Formula; Symmetry; Case; Functional; Remark; Result
TaNb₂Mo₃; Cmm2, No. 35; -; DFT-HSE06; -; density of states within about 0.2 eV of the Fermi level 0.596 states/eV per atom
Pd₇BiTe₂ (100); I4/mmm, No. 139; 8.7 Å thick film; DFT-r2SCAN; -; density of states within about 0.2 eV of the Fermi level 0.464 states/eV per atom
RhCo₂Ni; P4mm, No. 99; -; DFT-PBEsol; -; "density of states within about 0.2 eV of the Fermi level 1.291 states/eV per atom; mean Fermi velocity 2.858 10⁵ m/s; spin polarisation near the Fermi level -30.94 %; shear modulus (Hill average) 121.9 GPa; Young's modulus (Hill average) 313.0 GPa; elastic constant C11 430.3 GPa"
HfPtNiIn; -; (110)-cut slab, ~9 Å thick, outermost In replaced by Sn; DFT-PBEsol; -; density of states within about 0.2 eV of the Fermi level 0.666 states/eV per atom
Zr₃RuO (110); Cmcm, No. 63; 12.6 Å thick film; DFT-HSE06; -; density of states within about 0.2 eV of the Fermi level 0.554 states/eV per atom
ZrWSi; -; (001)-cut slab, thickness ≈ 8 Å, indices referred to the ordered cell, Ti substituted for the outermost Zr; vdW-DF-cx; -; density of states within about 0.2 eV of the Fermi level 0.687 states/eV per atom
FePdSb4; P21/c; (010) surface, 6.4 Å film; DFT-PBEsol; doubtful: the cells may differ in a second way, such as a distortion that only some of them made, so their differences needn't come from the stated change; density of states within about 0.2 eV of the Fermi level 0.631 states/eV per atom
YAl (001); Cmcm, No. 63; 11.0 Å thick film; HSE12+SOC; -; density of states within about 0.2 eV of the Fermi level 0.556 states/eV per atom
YScSb; P4/nmm; (100) surface, 4.3 Å film; HSE03; -; density of states within about 0.2 eV of the Fermi level 1.169 states/eV per atom
L12 Pt3Sn; Pm-3m; (111) surface, 11.6 Å film; DFT-HSE06; -; density of states within about 0.2 eV of the Fermi level 0.537 states/eV per atom
TiNbAu (100); P4/nmm, No. 129; 8.3 Å thick film; DFT-HSE06; -; density of states within about 0.2 eV of the Fermi level 0.594 states/eV per atom
Zr₃PdAu₂Zn₃; P6̄2m, No. 189; -; DFT-HSE06; -; density of states within about 0.2 eV of the Fermi level 0.423 states/eV per atom
Mg₃Sc₃CuGe₂ (101̄0); P6̄2m, No. 189; 12.1 Å thick film; DFT-r2SCAN; -; density of states within about 0.2 eV of the Fermi level 0.484 states/eV per atom
Ru2Ir3Zn; P4/mmm; -; r2SCAN+SOC; -; density of states within about 0.2 eV of the Fermi level 0.682 states/eV per atom
Au₂Cu₈Si; -; (100)-cut slab, thickness ≈ 13 Å, indices referred to the ordered cell, Ag substituted for the outermost Au; DFT-PBEsol; doubtful; density of states within about 0.2 eV of the Fermi level 0.279 states/eV per atom
MnV₂S₆; C2/m, No. 12; two-dimensional structure, layer number N = 1; optPBE-vdW; doubtful; "density of states within about 0.2 eV of the Fermi level 0.386 states/eV per atom; spin polarisation near the Fermi level -48.84 %; largest spin moment on one atom 1.982 μB"
NiCu2Al; R3m; (11-20) surface, 3.9 Å film; DFT-r2SCAN; -; density of states within about 0.2 eV of the Fermi level 0.784 states/eV per atom
CaCoNiSi₂ (100); I4̄m2, No. 119; 7.7 Å thick film; DFT-r2SCAN; doubtful: the cells may differ in a second way, such as a distortion that only some of them made, so their differences needn't come from the stated change; density of states within about 0.2 eV of the Fermi level 0.609 states/eV per atom
CrRu₅Al₄; P4/mmm, No. 123; -; DFT-r2SCAN; -; "density of states within about 0.2 eV of the Fermi level 0.678 states/eV per atom; spin polarisation near the Fermi level 19.14 %; largest spin moment on one atom 1.911 μB"
EuOF; R3̄m, No. 166; -; PBEsol+SOC; -; "density of states within about 0.2 eV of the Fermi level 1.652 states/eV per atom; largest spin moment on one atom 5.971 μB; largest orbital moment on one atom, in size 0.953 μB"
Ca₆ZnAl (100); I4/mmm, No. 139; 5.3 Å thick film; WC; doubtful; density of states within about 0.2 eV of the Fermi level 0.986 states/eV per atom
V2NAs; P63/mmc; (11-20) surface, 6.1 Å film; DFT-HSE06; -; density of states within about 0.2 eV of the Fermi level 0.406 states/eV per atom
Au2Sn3; P63/mmc; (0001) surface, 6.6 Å film; DFT-HSE06; -; density of states within about 0.2 eV of the Fermi level 0.472 states/eV per atom
Ta2VFe; P4/mmm; -; PBEsol+SOC; -; "density of states within about 0.2 eV of the Fermi level 0.687 states/eV per atom; largest spin moment on one atom 0.471 μB; largest orbital moment on one atom, in size 0.018 μB"
HT-TiPtGe (001); -; 11.2 Å thick film; DFT-PBEsol; -; density of states within about 0.2 eV of the Fermi level 0.693 states/eV per atom
Ni₅Cu; P4/mmm, No. 123; -; DFT-PBEsol; -; "density of states within about 0.2 eV of the Fermi level 1.470 states/eV per atom; spin polarisation near the Fermi level -74.53 %; largest spin moment on one atom 0.682 μB"
MoSiC2; R3m; (11-20) surface, 9.3 Å film; DFT-PBEsol; -; density of states within about 0.2 eV of the Fermi level 0.464 states/eV per atom
Bi₂AsSe (101̄0); R3̄m, No. 166; 10.6 Å thick film; DFT-PBEsol; -; density of states within about 0.2 eV of the Fermi level 0.309 states/eV per atom
Rh₅Ge₃; -; (100)-cut slab, ~14 Å thick, outermost Rh replaced by Au; DFT-r2SCAN; -; density of states within about 0.2 eV of the Fermi level 0.463 states/eV per atom
AuSn₂Sb; R3m, No. 160; -; HSEsol; -; "density of states within about 0.2 eV of the Fermi level 0.437 states/eV per atom; mean Fermi velocity 9.774 10⁵ m/s"
Mg3La3PdIn2; P-62m; (10-10) surface, 13.2 Å film; BEEF-vdW; -; density of states within about 0.2 eV of the Fermi level 1.213 states/eV per atom
V₆Ga₂C; -; (101)-cut slab, with a thickness of about 9 Å, orientation given in the ordered crystal's own axes; GAM; doubtful: the average over energy may be far from the value at the Fermi level itself, and can even change the other way; density of states within about 0.2 eV of the Fermi level 0.849 states/eV per atom